germanium diffusion along the coincidence-site-lattice interface between copper (111) and titanium-terminated TiN(111), matched at 4:3 surface cells, rotated by 30°, TiN strained by -2.4% and -2.4%
functional: GGA-PBEsol
remark: the same calculation in r2SCAN missed its lab check; an idealized interface; may depend on the cell's width
activation energy difference relative to bulk diffusion, along the easiest direction: -0.34 eV
effective boundary activation energy with segregation, Q_gb + E_seg, minus the bulk activation energy (lowest-Q direction): -0.89 eV

fluorinated m-HfO2(-111) with 18.3 F/nm², ligand transfer F* + SnCl2 → Cl* + SnFCl, which hands Cl to a top Hf atom (originally bonded to 5 F and 3 O), 1.31 nm² cell
functional: r²SCAN+rVV10
remark: the saddle covers only part of the step; the starting site has a lower form; the surface is metastable, as it has a lower form
Bader atomic charge of the reacting hafnium atom in the transition-state structure: 2.81 e
Bader atomic charge of the reacting fluorine atom in the transition-state structure: -0.77 e
Bader atomic charge of the reacting tin atom in the transition-state structure: 1.43 e
Bader atomic charge of the reacting chlorine atom in the transition-state structure: -0.65 e